Computed values

Q: What does r2SCAN+rVV10 give for the etch step (*F)(*O)2(*OH)GaF2 → the surface without it + GaF3(g) (GaF3 leaving; once the site has reacted with 3 HF) on clean β-Ga$_2$O$_3$(010) surface (simulation cell of 1.37 nm²) (remark: not checked against measurements; it's only for a move to another site; other bonds change too; the saddle may be that of another motion; the surface is metastable, as it has a lower form)?
A: The overall activation energy (maximum energy rise from any state to any later state, desorption included) is 4.09 eV.

Q: What does HSE06-D3(BJ)//r2SCAN+rVV10 give for the reaction O-AlMe(OiPr)* + OH → O-AlMe(OCMe2)* + H2O (hydrogen abstraction by a radical; following O-H* + AlMe2(OiPr) → O-AlMe(OiPr)* + CH4; the grafted Al is bonded to one O and one OH of the surface) on α-cristobalite SiO2(101) with 4.9 single silanols per nm² (1.63 nm² cell) (remark: not checked against measurements; no saddle was found)?
A: The overall activation energy (maximum energy increase from any state to any later state, including desorption) is 0.60 eV.

Task: estimate the ωB97M-V//r2SCAN+rVV10 result for the ligand transfer F* + SiCl2(CH3)2 → Cl* + SiFCl(CH3)2, which hands Cl to a top Hf atom (originally bonded to 6 F) on HfF$_4$(100) surface (surface area of 1.52 nm² per cell) (remark: r2SCAN+rVV10 missed its lab check on barriers; a more strongly bound state lies off this path).
Answer: overall energy barrier, desorption included (largest energy rise from any state to any later state) 1.02 eV

Q: What does RPBE on rescaled rev-vdW-DF2 geometries give for near-surface F out-diffusion in tetragonal MoSi$_2$(112) (Si-terminated) (F overlayer of areal density 9.7 nm⁻² (8 atoms per cell), most weakly held atom rising from its optimal site 2.15 to 4.3 Å beneath the surface to its optimal site no more than 2.15 Å beneath it, remainder left adsorbed) (remark: not checked against measurements; a whole plane shifted sideways, so it may depend on the slab's size; a lower route may have been missed)?
A: The overall energy barrier without zero-point correction is 0.53 eV.

Q: What does HSE06-D3(BJ)//r2SCAN+rVV10 give for the reaction O-H* + Cu(hfac)(vtms) → O-Cu(vtms)* + Hhfac (first ligand exchange; vtms = vinyltrimethylsilane) on hydroxylated HfO$_2$ (monoclinic) ($\bar{1}$11), 2.3 terminal + 2.3 bridging OH/nm^2 (A = 1.31 nm² per surface cell) (remark: r2SCAN+rVV10 missed its lab check on barriers; a higher saddle may lie on the way; a lower path may exist; other bonds change too; the path ends above the lowest product, and the step's own rise may be far lower)?
A: The overall activation energy, largest rise from any state to a later one, with desorption included is 2.61 eV.

Task: estimate the rev-vdW-DF2 result for outward diffusion of H at the Ru(10-10) surface (the most weakly bound atom of an adsorbed layer of 10.1 H atoms/nm² (7 per cell), with the others left on the surface, from its most stable site up to 2.15 Å deep to that on the surface) (remark: not checked against measurements).
Answer: overall energy barrier without zero-point correction 0.14 eV, change in the energy barrier on including zero-point energy 0.03 eV and attempt frequency at 300 °C 8.8e+12 s⁻¹

Task: estimate the rev-vdW-DF2//r2SCAN+rVV10 result for the ligand transfer F* + ZrCl4 → Cl* + ZrFCl3, which hands Cl to a top Li atom (originally bonded to 5 F) on LiF(100) (1.18 nm² cell) (remark: r2SCAN+rVV10 missed its lab check on barriers; a more strongly bound state lies off this path; no saddle was found).
Answer: overall energy barrier, desorption included (largest energy rise from any state to any later state) 0.92 eV

Q: What does r2SCAN+rVV10 on rescaled rev-vdW-DF2 geometries give for inward O transport at the δ-Ni$_2$Si(100) surface terminated by Ni (lattice parameters b < a < c, 1.9 O atoms per nm², most stable surface site → most stable site 0–2.15 Å deep) (remark: not checked against measurements)?
A: The overall energy barrier without zero-point correction is 2.73 eV.